Simulation summary

With transition-state theory on rev-vdW-DF2, we obtain for a single tungsten adatom on a bare RuAl(110) surface (remark: the same calculation in r2SCAN+rVV10 missed its lab check on barriers) a surface-diffusion hop rate per path, lowest-barrier direction, 25 °C of 2e-17 s⁻¹, a surface-diffusion hop rate per path, lowest-barrier direction, 100 °C of 1.4e-11 s⁻¹, a surface-diffusion hop rate per path, lowest-barrier direction, 250 °C of 6.7e-05 s⁻¹ and a surface-diffusion hop rate per path, lowest-barrier direction, 400 °C of 0.33 s⁻¹.
Calculations on gaseous Rh(dmap)3 (dmap: 1-dimethylamino-2-propoxo) with ωB97M-V//PBE0-D3(BJ) yield a spin multiplicity of the lowest-energy spin state of 1.
Calculations on the Si primary knock-on atom (PKA) in Si in Fd-3m (single 22.6 eV recoil along [-1 0.19 0] in a 144-atom cell at 0 K, 4-fold Si coordination, launched 47° from the vector to a bonded neighbour, initial line of flight passing 1.5 Å from the Si atom 4.3 Å ahead) with r²SCAN molecular dynamics yield a ΔE_pot at 3.64 fs (relative to the pristine crystal) of 1.33 eV, a ΔE_pot at 5.51 fs (relative to the pristine crystal) of 2.75 eV, a ΔE_pot at 7.46 fs (relative to the pristine crystal) of 4.31 eV, a ΔE_pot at 11.63 fs (relative to the pristine crystal) of 6.22 eV, a ΔE_pot at 17.2 fs (relative to the pristine crystal) of 6.31 eV and a ΔE_pot at 25.25 fs (relative to the pristine crystal) of 8.45 eV.
With r2SCAN, we obtain for the Hg_Ge defect in Ge-I (total magnetization (μB): 2 for q = 0, 1 for q = -1) (remark: the spin is unsure; less sure for a partly filled level; depends on the cell's size; such energies were too low in their lab check) a vertical luminescence energy for conduction-band electron capture, initial defect charge 0 of 0.31 eV, a vertical optical ionization energy, electron to the conduction band, initial charge state -1 of 0.36 eV, a vertical transition energy for radiative hole capture, initial charge state -1 of 0.09 eV and a vertical photoionisation energy for hole release from charge state 0 of 0.13 eV.
Calculations on single In atom on freestanding pristine monolayer 1T-HfS2 with rev-vdW-DF2 on r²SCAN+rVV10 geometries (remark: the same calculation in r2SCAN+rVV10 missed its lab check; may not be converged) yield an energy of the transition state for crossing the sheet, with the free atom as zero of 3.17 eV.
Calculations on the aqueous oxidation of the Ge-Ge bond of GeHF2-GeH3 (a cluster model of germanium) by peracetic acid (3 further explicit waters, etchant at 1 mol/L, multistep oxidation) with r²SCAN-D4/SMD//B3LYP-D4 (remark: this method missed its lab check; in ωB97M-V/SMD it lies below a neighboring minimum, so is no barrier from that side) yield a ΔG_TS1 referenced to the separate reactants (Ge–O bond making and H transfer, T = 25 °C) of 20.2 kJ/mol.
Calculations on one Cl atom captured by the Zr monovacancy in ZrN in Fm-3m (Cl coordination: 6 N + 4 Zr) with r²SCAN+rVV10 on rescaled r²SCAN geometries (remark: not checked against measurements; the small cell strains the interstitial, raising its energy) yield a vacancy trapping energy of interstitial chlorine neglecting zero-point energy (positive when trapping is favorable) of 3.59 eV and a vacancy trap binding energy for the chlorine interstitial (attraction positive, r2SCAN ZPVE included) of 3.60 eV.
With r2SCAN, we obtain for the B_Si defect in low quartz (SiO2) (total magnetization (μB): 1 for q = 0, 0 for q = -1) (remark: such energies were too low in their lab check) a vertical luminescence energy for conduction-band electron capture, initial defect charge 0 of 3.10 eV, a vertical optical ionization energy, electron to the conduction band, initial charge state -1 of 6.09 eV, a vertical transition energy for radiative hole capture, initial charge state -1 of 0.51 eV and a vertical photoionisation energy for hole release from charge state 0 of 3.51 eV.
Calculations on rubidium interstitial in amorphous Si3N4 (Fermi level in the centre of the gap) with PBEsol on r²SCAN geometries (remark: not checked against measurements; a learned potential made the glass; the guest binds to a flaw of the glass in some cells) yield an equilibrium charge state of 1 e.
Calculations on an O atom (bonded to 2 In and 1 Zn; 2.91 Å from the defect) at an O vacancy holding two H (charge +2; as one H on metal and a hydroxyl; the missing O was bonded to 1 In, 1 Ga and 2 Zn; nearest metals Ga at 1.8 Å, Zn at 2.1 Å, In at 2.5 Å, Zn at 2.9 Å and Zn at 3.5 Å) in amorphous In-Ga-Zn oxide (In:Ga:Zn = 4:2:3) with LAK on r²SCAN geometries (remark: such values missed their lab check; a learned potential made the glass) yield an electric quadrupole coupling constant C_Q of the O-17 nucleus of 4.45 MHz.
With r²SCAN+rVV10, we obtain for the reaction Zr-O + H2O → Zr-OH + H-O of one molecule with one Zr-O bond in glassy Zr2Al2O7 (one representative site: d(Zr–O) = 2.28 Å, attacked Zr neighbors 8 O, leaving O neighbors 2 Al + 2 Zr, ∠Zr–O–X = 99°, 102°, 135° from this bond) (remark: a learned potential made the glass; the highest of 2 saddles; the attacked bond doesn't fully break; a higher saddle may lie on the way) a calculated zone-center band gap of the transition-state supercell of 3.91 eV.
Calculations on randomly placed interstitial B atoms in Rh in Fm-3m (12.0 per 100 lattice sites) with PBEsol yield a root-mean-square displacement of atoms from their ideal lattice positions of 0.12 Å, a largest principal strain against the perfect crystal at equal volume (in any cell, uncertain by up to 2 points) of 0.2 % and a mean coordination number (CN) of an interstitial with Rh atoms of 6.
With HSE06 on r²SCAN geometries, we obtain for an O atom (bonded to 2 In and 2 Zn; 3.78 Å from the defect) at interstitial H (charge +1; as a hydroxyl; nearest metals Ga at 2.4 Å, In at 2.6 Å, Zn at 3.2 Å, Zn at 3.4 Å and Ga at 3.8 Å) in a-InGaZnO4 at a low density of 5.24 g/cm³ (remark: such values missed their lab check; a learned potential made the glass; the structure isn't a minimum in HSE06) an electric quadrupole coupling constant C_Q of the O-17 nucleus of 2.25 MHz.
With ωB97M-V//PBE0-D3(BJ) in PySCF, we obtain for the gas-phase reaction Al(CH3CH(CH2)CH3)2Cl → Al(CH3CH(CH2)CH3)Cl + CH3CH(CH2)CH3 (remark: not checked against measurements) an enthalpy change for the reaction at 298 K of 338.6 kJ/mol.
Calculations on HCOOH/(2×1)-O/W(110) with half a monolayer of threefold-site O (coverage 0.88 per nm², reacted: split into CH2O (on W) and O (on W), 1 C-O bond opened) with rev-vdW-DF2 (remark: not checked against measurements; other products may be lower) yield an adsorption energy of the reacted state relative to the gas-phase molecule (negative if exothermic) of -1.95 eV.
Calculations on the reaction NH2* + EtOH → OEt* + NH3 (EtOH = ethanol) on amorphous Si3N4 with 4.3×10¹⁴ cm⁻² NH2 and 4.3×10¹⁴ cm⁻² NH (surface cell area 1.16 nm²) with rev-vdW-DF2//r²SCAN+rVV10 (remark: not checked against measurements; its edge-sharing tetrahedra may be unusually reactive; one patch of a glass that a learned potential made; the slab has a lower form) yield a reaction energy to the adsorbed products, relative to the separated reactants of -1.15 eV, an energy of the separated products relative to the separated reactants of -0.68 eV and an energy required to desorb the gaseous product of 0.47 eV.